| compound | space group | system | theory | remark | substitution energy [eV] |
|---|---|---|---|---|---|
| Sr6TiO8 | Fm-3m | Sc substituting for Sr, 1 in 12 | r²SCAN | doubtful | 0.17 |